- Ti(Hf) substitutional point defect at the 180° domain wall with (100) wall plane in FE orthorhombic Pca2_1 Hf<sub>0.5</sub>Zr<sub>0.5</sub>O<sub>2</sub>, with the tetragonal pattern reversed and the polar layers in register, cations ordered in planes that alternate along c, charge 0, defect at (0, 0, 0) of the non-polar parent's cell, one defect per 51 Å² of wall, wall moving with oxygen crossing the cation plane: PBEsol on r²SCAN+rVV10 geometries (remark: not checked against measurements) domain-wall propagation barrier in the absence of the defect, at equal wall area 0.116 eV